Computed values

PBEsol gives cadmium on the indium site (Cd_In) in ScZn₃InO₆ (R3m, rhombohedral) (1 in 4) (remark: doubtful: the moment doesn't fit the electron count, so bands are partly filled on this k-mesh) a net spin moment of the cell of 0.872 μB and a largest spin moment on one atom of 0.116 μB.